Computed values

r2SCAN run on PbZnO2 (P4mm), sheet, 1 layer (remark: doubtful) finished: electron affinity = 2.14 eV
WC run on SnS2(110) (I-42d), 11.7-Å-thick slab finished: electron affinity = 4.99 eV [lab value: SnS2 (P-3m1): electron affinity = 4.16 eV (single crystal, 300 K, slight surface contamination, possible band bending, XPS and IPES)]
PBEsol run on SnMgO2 (P21/m), (010) surface, 3.5 Å film finished: electron affinity = 3.02 eV
PBEsol run on β-HgS(110), 12.5-Å-thick slab finished: electron affinity = 5.11 eV
revTPSS run on Ba2Mn2OSe2F2(100) (I4/mmm), 4.2-Å-thick slab finished: electron affinity = 3.30 eV
PBE run on InAl2P3(100) (Cmc21), 6.0-Å-thick slab finished: electron affinity = 4.48 eV
r2SCAN run on MnP2SnSeS5, freestanding sheet (remark: doubtful) finished: electron affinity = 4.04 eV
PBEsol run on Zn2SSe(010) (Pmc21), 20.2-Å-thick slab finished: electron affinity = 4.02 eV
PBE run on MgCdZn2Te4(010) (Cm), 11.2-Å-thick slab finished: electron affinity = 3.71 eV
r2SCAN run on antifluorite Mg2Ge (Fm-3m), (111) surface, 7.3 Å film finished: electron affinity = 2.41 eV
PBE run on Bi2Sb2SeTe5, freestanding sheet (remark: doubtful) finished: electron affinity = 4.43 eV
optB88-vdW run on GaTaO4(110) (I41/amd), 6.8-Å-thick slab finished: electron affinity = 4.64 eV